First-principles data

clean W(110) surface, reaction Ru(acac)3 → C15H20O6Ru* + H* (by C-H scission; Ru(acac)3 = tris(acetylacetonato)ruthenium), A = 1.48 nm² per cell
functional: optB88-vdW//r2SCAN+rVV10
remark: not checked against measurements
reaction energy (from the separated reactants to the adsorbed products, with the surface annealed): -5.79 eV